Calculated properties

Crystal & Case & Functional & Remark & Length of the shortest oxygen–aluminum bond [Å] & max. O-Al bond distance [Å] & O–B(ads) bond length [Å] \\
\hline
bare a-Al$_{2}$O$_{3}$ & surface O atom (bonded to 2 Al, and to B of the adsorbate; 0.3 Å below the adsorbate-free surface's top heavy atom) beside intact adsorbed BCl3, coverage 0.90 per nm² & r2SCAN+rVV10 & one small patch, and a learned potential made the glass; at best metastable, as a reacted form is lower; a bond of the surface opens & 1.81 & 1.90 & 1.43 \\